r²SCAN predicts that CsCN [R3m, No. 160] has an E_form of -0.44 eV atom⁻¹. Experiment gives CsCN (Pm-3m) a formation enthalpy of -27 kcal/mol (298 K).

PET-OMAD-S (machine-learned potential) gives HfZrNb₄N₂ [P2₁/m, No. 11] (2 + 2 superlattice) an E_form of -0.94 eV atom⁻¹.